Task: estimate the LDA result for SnPbSi2 (P3m1).
Answer: formation energy 0.30 eV atom⁻¹

Task: estimate the PBEsol result for O substituting for C (site 1 of 3) in Nb2CN (Pm) (1 in 6).
Answer: substitution energy -2.79 eV

Q: What does PBEsol give for Li4ClF3 (Pm-3m)?
A: The average high-frequency dielectric constant is 2.362, the polarization-averaged long-wavelength refractive index is 1.537 and the Δn (ne − no) is 0.000.

Task: estimate the PBE result for the (100) surface of Li2Mg (Cmcm) (4.9 Å thick layer).
Answer: density of states N(E) averaged over approximately EF ± 0.2 eV 0.585 states/eV per atom

Task: estimate the PBE result for the (11-20) surface of Ca2SbCl (P3m1) (4.6 Å film).
Answer: conduction band minimum below the vacuum level 2.67 eV

Q: What does SevenNet-l3i5 (machine-learned potential) give for CdZn2O3 (Cm)?
A: The volume is 13.9 Å3/atom.

Q: What does PBE give for the (100) surface of niobium phosphide (I41md) (5.0 Å thick layer)?
A: The γ_surf is 2.67 J/m2.

Q: What does PBEsol give for a Ga atom occupying a Ge lattice site in a sheet of germanium(IV) sulfide (with 25% gallium)?
A: The vertical height h between the lowest and highest atoms is 2.977 angstrom, the average distance from the impurity site to the 4 nearest atoms is 2.291 angstrom and the areal strain based on area per atom is -1.236 %.

Q: What does PBE give for a neutral Mo vacancy in TiMoC (P3m1) (27-atom simulation cell, with respect to the elemental phases)?
A: The E_form is 3.94 eV.

Task: estimate the LDA result for a sheet of Nb3S3Te2Se.
Answer: formation energy -0.86 eV atom⁻¹

Task: estimate the PET-OMat-S+D3(BJ) (machine-learned potential) result for CdSnPSb (R3m).
Answer: volume 29.8 Å3/atom

Q: What does PBEsol give for rhenium ditelluride (Pa-3)?
A: The a-axis lattice constant is 6.478 angstrom.